Computed values

formula; system; functional; remark; result
H at an interstitial site in amorphous Ga-Zn oxide (Ga:Zn = 1:2 at. ratio); 156-atom sample no. 2, Fermi level at the conduction band minimum, against ½H2; HISS; "a learned potential made the glass; not checked against measurements; includes a lasting rearrangement of the glass"; formation energy of a hydroxyl with two nearby trapped electrons at the most stable site in charge state -1 -0.02 eV
interstitial H in amorphous In-Si oxide (In:Si = 14:1); 152-atom sample no. 3, Fermi level at the conduction band minimum, against ½H2; HSE06 (relaxed in HSE06); "a learned potential made the glass; not checked against measurements; the trap may ionise in a larger cell; includes a lasting rearrangement of the glass"; formation energy of a hydroxyl with two nearby trapped electrons at the most stable site in charge state -1 0.16 eV
interstitial hydrogen in amorphous indium gallium zinc oxide (In:Ga:Zn = 4:1:1); 174-atom sample no. 3, Fermi level at the conduction band minimum, against ½H2; HISS; "a learned potential made the glass; not checked against measurements"; ΔE_f of the most stable configuration among the sites, q = +1 -1.02 eV
interstitial hydrogen in amorphous indium tin zinc oxide (In:Sn:Zn = 1:1:1); 150-atom sample no. 4, Fermi level at the conduction band minimum, against ½H2; DFT (r2SCAN); "a learned potential made the glass; not checked against measurements"; "ΔE_f of the most stable configuration among the sites, q = +1 -1.58 eV; defect formation energy at the lowest-energy site (q = -1, only the hydride counted for q = -1) 1.30 eV"
H at an interstitial site in amorphous In-Si oxide (In:Si = 5:1 at. ratio); 155-atom sample no. 4, Fermi level at the conduction band minimum, against ½H2; HSE06 (relaxed in HSE06); "a learned potential made the glass; not checked against measurements; includes a lasting rearrangement of the glass"; formation energy of a hydroxyl with two nearby trapped electrons at the most stable site in charge state -1 -0.02 eV
interstitial H in amorphous In2O3 (in cells of 150 atoms); 150-atom sample no. 2, Fermi level at the conduction band minimum, against ½H2; HSE06 (relaxed in HSE06); "a learned potential made the glass; not checked against measurements"; "ΔE_f of the most stable configuration among the sites, q = +1 -1.81 eV; defect formation energy at the lowest-energy site (q = -1, only the hydride counted for q = -1) 1.12 eV; formation energy of a hydroxyl with two nearby trapped electrons at the most stable site in charge state -1 0.88 eV"
interstitial hydrogen in amorphous indium gallium magnesium oxide (In:Ga:Mg = 1:1:1); 154-atom sample no. 3, Fermi level at the conduction band minimum, against ½H2; DD-PBE0; "a learned potential made the glass; not checked against measurements; includes a lasting rearrangement of the glass"; formation energy of a hydroxyl with two nearby trapped electrons at the most stable site in charge state -1 -0.55 eV
O vacancy in amorphous In–Ga–Zn–O with a cation ratio In:Ga:Zn of 1:1:2; 162-atom sample no. 8, Fermi level at the conduction band minimum, against ½O2; HISS; "a learned potential made the glass; not checked against measurements; corrected for the glass's own relaxation"; ΔE_f of the most stable configuration among the sites, q = +2 2.95 eV
interstitial H in amorphous In-Sn-Zn oxide (In:Sn:Zn = 4:1:1); 150-atom sample no. 2, Fermi level at the conduction band minimum, against ½H2; DFT (r2SCAN); "a learned potential made the glass; not checked against measurements"; "ΔE_f of the most stable configuration among the sites, q = +1 -1.66 eV; defect formation energy at the lowest-energy site (q = -1, only the hydride counted for q = -1) 1.12 eV"